Formula & Space group & Case & Method & Remark & Surface energy σ [J m-2] \\
\hline
Sc3NO3 & P21/m & (010) surface, 7.8 Å film & PBEsol & - & 1.98 \\
Nb3Se4 & P63/m & (0001) surface, 3.4 Å film & vdW-DF-C09 & doubtful: it includes the strain energy of another functional's geometry & 0.90 \\
tetragonal BaRhPtIn₂(100) surface & P4/nmm, #129 & d_slab = 7.0 Å & PET-OMat-S (machine-learned potential) & - & 0.73 \\
trigonal Zr₂Pd₃NiAl₂(112̄0) surface & P3m1, #156 & d_slab = 10.5 Å & r²SCAN+rVV10 & - & 2.12 \\
tetragonal LaCoPO(100) surface & P4/nmm, #129 & d_slab = 5.8 Å & PET-OMat-S (machine-learned potential) & - & 1.04 \\
tetragonal ordered Cs₀.₅Li₀.₅I(001) surface & P4/nmm, #129 & d_slab = 10.5 Å & MACE-MPA-0 (machine-learned potential) & - & 0.09 \\
Mg2LaPd2 & I4/mmm & (100) surface, 4.1 Å film & HSE06 & doubtful: it includes the strain energy of another functional's geometry & 0.98 \\
tetragonal Pt₅PdCu₄(101) surface & P4/mmm, #123 & d_slab = 10.8 Å & MACE-MPA-0 (machine-learned potential) & - & 1.76 \\
tetragonal Ti₄MoC₄(001) surface & I4/m, #87 & d_slab = 4.3 Å & r2SCAN & - & 1.81 \\
orthorhombic LaY₃In₂(110) surface & Pmc2₁, #26 & d_slab = 9.3 Å & PBEsol & - & 1.13 \\
hexagonal K₃Bi(0001) surface & P6₃/mmc, #194 & d_slab = 10.9 Å & MS1 & doubtful: it includes the strain energy of another functional's geometry & 0.18 \\
orthorhombic GeS₂(010) surface & Fdd2, #43 & d_slab = 9.4 Å & r2SCAN & - & 0.32 \\
trigonal LiYCu₂P₂(101̄0) surface & P3̄m1, #164 & d_slab = 10.2 Å & HSE06 & doubtful: it includes the strain energy of another functional's geometry & 1.53 \\
monoclinic RbSnCl₂I(110) surface & P2₁/m, #11 & d_slab = 9.2 Å & HSE06 & - & 0.06 \\
orthorhombic HfO₂(100) surface & Pmn2₁, #31 & d_slab = 3.4 Å & PET-OMAD-S+D3(BJ) (machine-learned potential) & - & 1.65 \\
tetragonal AgIn₄(100) surface & I4/m, #87 & d_slab = 10.3 Å & WC & doubtful: it includes the strain energy of another functional's geometry & 0.53 \\